Crystal, Space group, Theory, Result
Ti13Ir8Al9, R3m, r2SCAN meta-GGA, PDOS(EF) of titanium 3d orbitals per eV per atom of Ti 0.078; PDOS(EF) of iridium 5d orbitals per eV per atom of Ir 0.028; PDOS(EF) of aluminum 3p orbitals per eV per atom of Al 0.023
Y6C2O3N, #12, r2SCAN meta-GGA, elastic stiffness constant C44 103 GPa; elastic stiffness constant C55 103 GPa; elastic stiffness constant C66 111 GPa; elastic stiffness constant C15 0.7 GPa; elastic stiffness constant C25 -1.2 GPa; elastic stiffness constant C35 0.1 GPa
C32H22CuN8O4S4, #1, r2SCAN+rVV10, electron effective mass along [001] 1.8 m_0; electron m* at 3° relative to the a axis 11 m_0
Ca8P5H, #82, r2SCAN shifted to the HSE06 gap, calculated offset of the absorption onset above the band gap 0.29 eV; direct absorption onset at α = 10 μm⁻¹ 2.78 eV; direct optical absorption coefficient α at λ = 589 nm 0.00 per μm; theoretical maximum power conversion efficiency of a 0.5 μm thick solar cell from direct absorption 11.3 %